Computed values

formula & space group & case & functional & remark & N(E) within ~0.4 eV of E_F [states/eV per atom] \\
\hline
zirconium aluminum carbide Zr3AlC2 & No. 194 & at the lattice parameters of Ti3AlC2 & RPBE & - & 0.422 \\
GeHfCSn & No. 156 & - & GGA-PBE & doubtful & 0.371 \\